We ran PBEsol+D3 on Ge1 O8 Sn1 Zn4 (C2/m) and found that its calculated electronic band gap is 0.6 eV.

In experiments on Ag2Te (P21/c), the band gap is 0.01 eV. When Ag2Te (Cmcm) is calculated with evGW0@r2SCAN, the calculated electronic band gap is 0.6 eV.

We ran DD-PBE0 on Cs1 F1 H2 Mg1 (P4/mmm) and found that its calculated electronic band gap is 4.5 eV.

Experiment gives unstrained BP (zinc blende, F-43m) a band gap of 2.0 eV. We ran LDA (VWN) on zinc-blende BP (F-43m) (-1% uniaxial strain along [110]) and found that its calculated electronic band gap is 1.1 eV.

When Cd1 S4 Se1 Zn4 (I-4m2) is calculated with DD-r2SCANH, the calculated electronic band gap is 3.2 eV.

We ran TASK on Cu1 Ge3 La3 (Imm2) ((001) in-plane biaxial strain of -2%) and found that its calculated electronic band gap is 0.0 eV.

We ran DD-r2SCANH on BaAu2SiTe3Se (P1) and found that its calculated electronic band gap is 1.7 eV.

When Co1 Cr1 Cu2 O4 (C2/m) ((001) in-plane biaxial strain of +2.4%) is calculated with HISS, the calculated electronic band gap is 3.2 eV.